Computed values

rev-vdW-DF2 gives an ordered monolayer of the alkyne C8H6 (R-C≡CH → RCC* + ½ H2, R = phenyl) on bare Ag(111) (3.47 molecules per nm², 1 per cell) an average number of molecule–surface bonds of 3 per molecule and an average C(molecule)–Ag(surface) bond distance of 2.28 Å.
rev-vdW-DF2 predicts that an ordered monolayer of the thiol C6HF5S (R-SH → RS* + H*, R = pentafluorophenyl, H* on a surface anion) on bare wurtzite ZnO(10-10) (2.39 molecules per nm², 2 per cell) has an average number of molecule–surface bonds of 2 per molecule and an average S(molecule)–Zn(surface) bond distance of 2.43 Å.
rev-vdW-DF2 predicts that an ordered monolayer of the carboxylic acid C7HF5O2 (R-COOH → RCOO* + ½ H2, R = pentafluorophenyl) on adsorbate-free Cu(100) surface (3.94 molecules per nm², 2 per cell) has an average number of molecule–surface bonds of 2.5 per molecule and an average O(molecule)–Cu(surface) bond distance of 2.04 Å.
rev-vdW-DF2 gives an ordered monolayer of the carboxylic acid C8H8O2 (R-COOH → RCOO* + H*, R = benzyl, H* on a surface anion) on clean TiO2 anatase (101) (3.45 molecules per nm², 2 per cell) an average number of molecule–surface bonds of 1.5 per molecule and an average O(molecule)–Ti(surface) bond distance of 2.04 Å.
rev-vdW-DF2 predicts that an ordered monolayer of the carboxylic acid C7HF5O2 (R-COOH → RCOO* + ½ H2, R = pentafluorophenyl) on bare Ni(111) (2.75 molecules per nm², 1 per cell) has an average number of molecule–surface bonds of 2 per molecule and an average O(molecule)–Ni(surface) bond distance of 1.93 Å.
rev-vdW-DF2 predicts that an ordered monolayer of the carboxylic acid C7HF5O2 (R-COOH → RCOO* + ½ H2, R = pentafluorophenyl) on adsorbate-free Ta(110) surface (3.26 molecules per nm², 2 per cell) (remark: a carboxylate has bent over, and binds through its carbon too) has an average number of molecule–surface bonds of 7 per molecule, an average O(molecule)–Ta(surface) bond distance of 2.14 Å and an average C(molecule)–Ta(surface) bond distance of 2.61 Å.
rev-vdW-DF2 gives an ordered monolayer of the aminosilane C10H12F5NSi (O-H* + R-SiMe2(NMe2) → O-SiMe2R* + HNMe2, R = pentafluorophenyl) on OH-covered (0001) face of α-Al2O3 bearing 15.3 bridging OH groups per square nanometre (3.41 molecules per nm², 2 per cell) (remark: includes a rearrangement of the surface) an average number of molecule–surface bonds of 1 per molecule and an average Si(molecule)–O(surface) bond distance of 1.68 Å.
rev-vdW-DF2 gives an ordered monolayer of the phosphonic acid C12H11O3P (R-PO(OH)2 → RPO3H* + H*, R = biphenyl-4-yl, H* on a surface anion) on rutile SnO2, clean (110) surface (3.11 molecules per nm², 2 per cell) (remark: sensitive to the slab's thickness; a proton has passed between the heads, so the equation gives their average form) an average number of molecule–surface bonds of 1.5 per molecule and an average O(molecule)–Sn(surface) bond distance of 2.10 Å.
rev-vdW-DF2 gives an ordered monolayer of the carboxylic acid C7H6O2 (R-COOH → RCOO* + H*, R = phenyl, H* on a surface anion) on bare rutile GeO2(110) (2.8 molecules per nm², 1 per cell) (remark: sensitive to the slab's thickness) an average number of molecule–surface bonds of 2 per molecule and an average O(molecule)–Ge(surface) bond distance of 2.01 Å.